Calculated properties

alpha-elemental tin, As_{Sn} defect, 1 of 32 replaced | DFT (LDA) (remark: doubtful) | ΔE_sub 0.45 eV
Hf2SSeTe2 [No. 156], As_{S} defect, 1 of 4 replaced | optB88-vdW (remark: doubtful: it includes the strain energy of another functional's geometry) | ΔE_sub 2.19 eV
Mg3Cu2As2Te [No. 123], Br_{Te} defect, 1 of 4 replaced | PET-MAD-S 1.6 (machine-learned potential) | ΔE_sub -0.40 eV
SnPtS3Se [No. 6], vanadium incorporated on the Sn sublattice, 1 of 4 replaced | DFT (LDA) (remark: doubtful: it includes the strain energy of another functional's geometry) | ΔE_sub -0.37 eV
Ti2CN [No. 123], Se_{C} defect, 1 of 8 replaced | DFT-PBEsol | ΔE_sub 2.82 eV
Sr2NCl [R-3m], O substituting for N, 1 in 7 | DFT-PBE | ΔE_sub -2.87 eV
MgP2SnS6, Si_{P} defect in a sheet, 1 of 6 replaced | DFT-r2SCAN | ΔE_sub -0.67 eV
HfTiN [No. 65], Na_{Hf} defect, 1 of 8 replaced | DFT-PBEsol | ΔE_sub 3.39 eV
ZrTa4C5 [C2/m], Ti substituting for Ta (site 2 of 2), 1 in 12 | SevenNet-l3i5 (machine-learned potential) | ΔE_sub -0.77 eV
Sn2SiS4 [No. 14], Au_{Sn} defect (3-fold site), 1 of 8 replaced | r²SCAN+rVV10 (remark: doubtful: it includes the strain energy of another functional's geometry) | ΔE_sub 2.26 eV
ordered Ge1.5Si1.5N4 [No. 9], C_{N} defect (site 5 of 8), 1 of 16 replaced | SevenNet-0 (machine-learned potential) | ΔE_sub 2.91 eV
In3NP2 [P3m1], S substituting for N, 1 in 4 | r²SCAN+D3(BJ)-ATM | ΔE_sub -2.51 eV
Ta3WMo3 [R3m], Nb substituting for Ta (site 3 of 3), under -2.25% of biaxial strain in the (0001) plane, 1 in 12 | DFT-PBEsol | ΔE_sub 0.13 eV
SbNbS4 [No. 187], W_{Nb} defect, 1 of 4 replaced | PBE+D3(BJ) | ΔE_sub 1.00 eV
MgZn2O3 [Cm], Al substituting for Zn (site 1 of 4), 1 in 12 | DFT-PBEsol | ΔE_sub -2.71 eV
stannite copper cadmium tin sulphide, P_{S} defect, 1 of 16 replaced | PET-OMAD-S (machine-learned potential) | ΔE_sub 1.03 eV